According to PBEsol, the neutral V_Mg defect (next to 10 Mg and 2 Sn) in Mg14YSn intermetallic (space group P-6m2) (32-atom cell) has a density of states within about 0.4 eV of the Fermi energy of 0.531 states/eV per atom.

At the LDA level, Heusler HfNi2Al (space group Fm-3m) shows a density of states within about 0.4 eV of the Fermi energy of 0.652 states/eV per atom.

According to LDA, a freestanding sheet of WReSe3S has a density of states within about 0.4 eV of the Fermi energy of 0.424 states/eV per atom.

At the PBEsol level, silver fluoride (AgF) (space group P63/mmc) shows a density of states within about 0.4 eV of the Fermi energy of 0.550 states/eV per atom.

According to r2SCAN, strontium nickel copper arsenide (Sr2NiCuAs2) (space group P-6m2) (remark: doubtful) has a density of states within about 0.4 eV of the Fermi energy of 0.372 states/eV per atom.

According to r2SCAN-L, the neutral V_La defect (12-fold site) in lanthanum aluminum silicide (La3Al4Si6) (space group P-3m1) (52-atom cell) has a density of states within about 0.4 eV of the Fermi energy of 0.325 states/eV per atom.

At the LDA level, AlB2-type ZrB2 shows a density of states within about 0.4 eV of the Fermi energy of 0.095 states/eV per atom.

According to PBEsol, Al substituting for Ni in MoNi2Cu (space group P4/mmm) (1 in 16) has a density of states within about 0.4 eV of the Fermi energy of 0.728 states/eV per atom.

At the HISS level, CaCo3B2 (space group P6/mmm) shows a density of states within about 0.4 eV of the Fermi energy of 0.124 states/eV per atom.

At the HISS level, the Ga_Al defect in ZrNiCuAl intermetallic (space group F-43m) (1 in 8) shows a density of states within about 0.4 eV of the Fermi energy of 0.293 states/eV per atom.

According to vdW-DF3-opt1, a neutral In-on-Ag antisite in YScAgIn (space group F-43m) (32-atom cell) has a density of states within about 0.4 eV of the Fermi energy of 0.861 states/eV per atom.

According to HSEsol, AuCuSn2 intermetallic (space group P-3m1) has a density of states within about 0.4 eV of the Fermi energy of 0.276 states/eV per atom.

At the r2SCAN level, the P_Se defect (site 2 of 8) in ordered PtSe1.6Te0.4 (space group P3m1) (1 in 32) shows a density of states within about 0.4 eV of the Fermi energy of 0.265 states/eV per atom.

According to vdW-DF3-opt2, the neutral V_Au defect in ScIrAu2 intermetallic (space group P4/mmm) (32-atom cell) has a density of states within about 0.4 eV of the Fermi energy of 0.245 states/eV per atom.

At the PBEsol level, the neutral V_Ni defect in Sc2NiGa intermetallic (space group P4/mmm) (32-atom cell) shows a density of states within about 0.4 eV of the Fermi energy of 0.659 states/eV per atom.

According to TASK, ordered Hf0.5Ti2.5N2 (space group P-1) has a density of states within about 0.4 eV of the Fermi energy of 0.478 states/eV per atom.

At the r2SCAN level, the neutral Al_Ga defect in ordered FeGa0.5Al0.5 (space group Fm-3m) (32-atom cell) shows a density of states within about 0.4 eV of the Fermi energy of 0.933 states/eV per atom, a spin polarisation in the vicinity of the Fermi level of -65.21 %, a net spin magnetization integrated over the cell of 34.37 μ_B and a largest atomic spin magnetic moment of 2.435 μ_B.

At the PBEsol level, a neutral Sb vacancy in La5Ge2Sb (space group Fmmm) (32-atom cell) shows a density of states within about 0.4 eV of the Fermi energy of 1.121 states/eV per atom.

At the vdW-DF-cx level, the Bi_Si defect in palladium silicide (Pd13Si2) (space group P-1) (1 in 4) shows a density of states within about 0.4 eV of the Fermi energy of 0.901 states/eV per atom.

According to HSE06, the Ag_Ni defect in titanium nickel silicide (Ti3Ni2Si4) (space group C2/m) (1 in 8) has a density of states within about 0.4 eV of the Fermi energy of 0.355 states/eV per atom.

According to vdW-DF2, the neutral V_Pt defect in zirconium platinum germanide (Zr2PtGe2) (space group P4/mbm) (30-atom cell) (remark: doubtful: the average over energy may be far from the value at the Fermi level itself, and can even change the other way) has a density of states within about 0.4 eV of the Fermi energy of 0.560 states/eV per atom.

At the optB88-vdW level, CaLaZn (space group I4mm) shows a density of states within about 0.4 eV of the Fermi energy of 0.995 states/eV per atom.

According to r2SCAN+rVV10, a neutral vanadium antisite on the Ta site in Ta2VW3 intermetallic (space group P4/mmm) (24-atom cell) has a density of states within about 0.4 eV of the Fermi energy of 0.789 states/eV per atom.

According to HSE12, Ta4CuGa (space group I422) has a density of states within about 0.4 eV of the Fermi energy of 0.422 states/eV per atom.